Calculated properties

compound & space group & system & method & remark & result & experiment \\
\hline
Sr2SnI6 & R-3m & - & r²SCAN+rVV10 & without LO-TO splitting & ω$_{max}$(Γ) 163 cm⁻¹ & - \\
SnTiBa$_2$O$_6$ & Fm$\bar{3}$m & - & DFT-r2SCAN & - & highest zone-centre vibrational wavenumber excluding the longitudinal-optical (LO) shift 755 cm⁻¹; wavenumber of the most intense Raman band in the 120–400 cm⁻¹ region 127 cm⁻¹; differential Raman cross-section per unit volume of the most intense peak between 120 and 400 cm⁻¹ 20.6 10⁻⁹ per cm and steradian; Raman efficiency summed over all non-longitudinal modes between 120 and 400 cm⁻¹ 34.5 10⁻⁹ per cm and steradian; fraction of the full spectrum's integrated Raman intensity due to the strongest line from 120 to 400 cm⁻¹ 8 % & - \\
AlLi$_3$F$_6$ & R3 & - & DFT-r2SCAN & - & mass per unit volume 2.93 g cm⁻³; ΔE vs. competing phases -21 meV per atom; cohesive energy of the solid 4.83 eV atom⁻¹ & - \\
Cu$_3$SrTe$_3$ & R3m & element: Cu & r²SCAN, with a core hole & - & mean E$_B$(Cu 2p3/2) with the core hole included 932.26 eV; site-to-site spread in Cu 2p3/2 binding energy (max − min) 0.30 eV & - \\
BiAu$_3$ & Pm$\bar{3}$n & - & DFT-r2SCAN & - & ΔE$_f$ 0.2 eV atom⁻¹ & - \\
Bi$_3$O$_2$S$_2$Cl & P4/nmm & gap: HSE06, wavelength: 589, thickness: 500 & HSE06, changed by as much as spin-orbit coupling changes PBE's & - & calculated band gap including spin-orbit coupling 0.76 eV & - \\
AgAcTe$_2$ & P$\bar{4}$2$_1$m & - & r²SCAN+rVV10 & - & min ω$_{opt}$(Γ) 27 cm⁻¹; highest vibrational frequency 161 cm⁻¹ & - \\
LiBO2 & I-42d & - & r²SCAN+rVV10 & - & mass per unit volume 2.92 g cm⁻³; ΔE vs. competing phases -42 meV per atom; cohesive energy of the solid 6.01 eV atom⁻¹ & LiBO2 (phase not stated): density 2.18 g/cm³ (298 K, monoclinic) \\
SrTl$_2$I$_4$ & I4/mmm & - & r²SCAN+rVV10 & without LO-TO splitting & ω$_{max}$(Γ) 94 cm⁻¹ & - \\
TaO2I & Cmcm & - & r²SCAN+D4, averaged at 300 K & - & mean hole effective mass m$_h$* 0.89 m0 & - \\
Mg$_6$SrSi$_4$ & R$\bar{3}$c & - & DFT-r2SCAN & - & V/N 22 Å³/atom & - \\
Al$_4$Ag & P$\bar{3}$m1 & - & phonons alone in PBEsol, at 300 K & - & electron MFP at 300 K 13.7 nm & - \\